Calculated properties

Formula  Space group  Case  Theory  Remark  Result
GaN  -  K atom occupying a Ga lattice site, in the growth that favours it most, with chemical potentials relative to the elements of -0.18 eV for K and -0.27 eV for Ga  r2SCAN with HSE06 band edges  not converged with the cell's size; not checked against measurements  energy of formation for net charge +1 with the electron chemical potential at the VBM 5.89 eV; energy of formation for net charge 0 with the electron chemical potential at the VBM 6.77 eV; energy of formation for net charge -2 with the electron chemical potential at the VBM 9.72 eV
wurtzite CdS  P63mc  interstitial B, in the growth that favours it most, with chemical potentials relative to the elements of -0.11 eV for B  r2SCAN+rVV10 with HSE06 band edges  a lower state may be missing; an unsure finite-size correction; not checked against measurements  energy of formation for net charge +3 with the electron chemical potential at the VBM -0.74 eV; ΔHf (EF = E_VBM + Eg/2) 2.60 eV
zinc-blende ZnSe  F-43m  interstitial C, in the growth that favours it most, with chemical potentials relative to the elements of 0 eV for C  r2SCAN with HSE06 band edges  a lower state may be missing; the defect may not keep this charge in a larger cell; not checked against measurements  energy of formation for net charge +3 with the electron chemical potential at the VBM 4.41 eV
rutile GeO2  P42/mnm  B atom occupying an O lattice site, with the pure elements as reservoirs  DFT-HSE06  not checked against measurements  energy of formation for net charge +3 with the electron chemical potential at the VBM -2.37 eV; energy of formation for net charge +2 with the electron chemical potential at the VBM 0.51 eV; energy of formation for net charge +1 with the electron chemical potential at the VBM 3.39 eV; energy of formation for net charge -1 with the electron chemical potential at the VBM 10.13 eV
tetragonal BaO3Ti  P4mm  Ru atom occupying a Ba lattice site, in the growth that favours it most, with chemical potentials relative to the elements of 0 eV for Ru and -5.08 eV for Ba  r2SCAN with HSE06 band edges  the perfect host is probably unstable at 0 K; not checked against measurements  energy of formation for net charge -1 with the electron chemical potential at the VBM 5.70 eV; energy of formation for net charge -2 with the electron chemical potential at the VBM 8.89 eV; ΔHf (EF = E_VBM + Eg/2) 1.81 eV
4H-CSi  P63mc  Y atom occupying a C lattice site, on the 2a site with 4 Si neighbours at a mean 1.89 Å, in the growth that favours it most, with chemical potentials relative to the elements of -1.62 eV for Y and -0.4 eV for C  r2SCAN with HSE06 band edges  an unsure finite-size correction; not converged with the cell's size; not checked against measurements  energy of formation for net charge +5 with the electron chemical potential at the VBM 5.44 eV
alpha-GeTe  R3m  Na on Ge's site, in the growth that favours it most, with chemical potentials relative to the elements of -1.84 eV for Na and 0 eV for Ge  r2SCAN+rVV10 with HSE06 band edges  not checked against measurements  energy of formation for net charge -1 with the electron chemical potential at the VBM 0.27 eV; ΔHf (EF = E_VBM + Eg/2) -0.09 eV
bixbyite O3Sc2  -  interstitial Cr, in the growth that favours it most, with chemical potentials relative to the elements of 0 eV for Cr  r2SCAN with HSE06 band edges  a lower state may be missing; not checked against measurements  energy of formation for net charge +2 with the electron chemical potential at the VBM -3.71 eV; energy of formation for net charge +1 with the electron chemical potential at the VBM -0.29 eV; energy of formation for net charge 0 with the electron chemical potential at the VBM 4.37 eV
Dy2O3  Ia-3  La on Dy's site, on the 8a site with 6 O neighbours at a mean 2.28 Å, in the growth that favours it most, with chemical potentials relative to the elements of -7.53 eV for La and -7.83 eV for Dy  r2SCAN with HSE06 band edges  the defect may not keep this charge in a larger cell; the guest's 4f shell is frozen; not checked against measurements  energy of formation for net charge -2 with the electron chemical potential at the VBM 11.49 eV
zinc blende AlP  -  interstitial Mg, in the growth that favours it most, with chemical potentials relative to the elements of -0.38 eV for Mg  r2SCAN with HSE06 band edges + a hydrogenic model with r2SCAN's band mass  a lower state may be missing; not checked against measurements  energy of formation for net charge +1 with the electron chemical potential at the VBM 1.16 eV; energy of formation for net charge 0 with the electron chemical potential at the VBM 3.39 eV
monoclinic HfO2  -  Pb atom occupying a Hf lattice site, in the growth that favours it most, with chemical potentials relative to the elements of -1.39 eV for Pb and -9.21 eV for Hf  r2SCAN with HSE06 band edges  not checked against measurements  energy of formation for net charge 0 with the electron chemical potential at the VBM 1.17 eV; energy of formation for net charge -1 with the electron chemical potential at the VBM 4.30 eV; energy of formation for net charge -2 with the electron chemical potential at the VBM 7.27 eV; ΔHf (EF = E_VBM + Eg/2) 1.17 eV
ferroelectric LiNbO3  R3c  Y on Nb's site, in the growth that favours it most, with chemical potentials relative to the elements of -8.67 eV for Y and -7.72 eV for Nb  r2SCAN with HSE06 band edges + a polaron self-interaction correction  not checked against measurements  energy of formation for net charge -1 with the electron chemical potential at the VBM 5.78 eV